Calculated properties

Q: What does r2SCAN+rVV10 give for amorphous Hf48La29Al23 oxide (remark: a learned potential made the glass)?
A: The average Born effective charge of Al is 2.83 e, the average Born effective charge of Hf is 4.71 e, the average Born effective charge of La is 4.17 e and the average Born effective charge of O is -2.37 e.

Q: What does r2SCAN+rVV10 give for amorphous As30Se50Te20 (remark: a learned potential made the glass)?
A: The average Born effective charge of As is 1.88 e, the average Born effective charge of Se is -1.31 e and the average Born effective charge of Te is 0.40 e.

Q: What does r2SCAN+rVV10 give for amorphous ZrO2-SiO2-HfO2 (31 mol% SiO2 and 6 mol% HfO2, balance ZrO2) (remark: a learned potential made the glass)?
A: The average Born effective charge of Hf is 4.85 e, the average Born effective charge of O is -2.25 e, the average Born effective charge of Si is 3.54 e and the average Born effective charge of Zr is 4.98 e.

Q: What does r2SCAN+rVV10 give for amorphous SiO2-B2O3 (molar ratio 85.1:14.9) (remark: a learned potential made the glass; the cells have voids)?
A: The average Born effective charge of B is 2.26 e, the average Born effective charge of O is -1.58 e and the average Born effective charge of Si is 3.21 e.